Formula, Space group, System, Method, Remark, Result, expt.
hexagonal LuSeH, "P6̄m2, #187", -, r2SCAN, -, second-order elastic constant C44 71.17 GPa; ν_VRH 0.189; polycrystalline longitudinal sound velocity 4.537 km s⁻¹; shear sound speed (polycrystalline) 2.809 km s⁻¹; θ_D^el 369.6 K, -
chalcopyrite (copper iron sulfide), -, -, PBEsol, not the ground state; doubtful, formation energy from the elements -0.3 eV atom⁻¹, formation enthalpy = -45.5 kcal/mol (298 K)
monoclinic VH₄O₂Cl₂, "C2/m, #12", -, PBEsol+U, not the ground state, max. atomic spin moment m_s 2.805 μ_B, -
tetragonal PtAg, "P4/nmm, #129", "(110) facet, d_slab = 7.9 Å", EAM (force field), -, surface energy σ 1.6 J/m^2, -
monoclinic TiNiSi₄, "C2/m, #12", "neutral point defect Si_Ni, 36-atom cell, μ_i = μ_i(pure element)", MACE-MPA-0 (machine-learned potential), -, formation energy E_f 2.8 eV, -
monoclinic Lu₂SiCl₂, "C2/m, #12", -, rev-vdW-DF2, -, cell volume per atom 24 Å^3/atom, -
tetragonal RhIn₅, "I4/mcm, #140", "point defect Mg_In (10-fold site), 1 out of 20", HSE06, -, DOS within ~0.4 eV of E_F 0.376 states/eV per atom, -
monoclinic BaSn₂Te₃, "C2/c, #15", "(100) facet, d_slab = 14.0 Å", TM, -, valence band maximum below the vacuum level 5.3 eV, -
CaLa2Pd2, P4/mbm, -, r2SCAN, -, cell volume per atom 27 Å^3/atom, -
rhombohedral KInCl₃, "R3̄, #148", "point defect Pb_In (site 2 of 2), doped with 25% lead", r2SCAN, -, computed maximum gap around the Fermi energy 0.946 eV; computed HOMO-LUMO energy gap ΔE_HL 0.335 eV, -
Ag₈Cu, -, "(001)-cut slab, thickness ≈ 11 Å, indexed as {311} in the underlying cubic cell, Hg substituted for the outermost Ag", PBEsol, -, DOS within ~0.2 eV of E_F 0.272 states/eV per atom, -
monoclinic Hf₃Zr₂S₄Se₆, "Cm, #8", -, rVV10, -, bulk modulus 36 GPa, -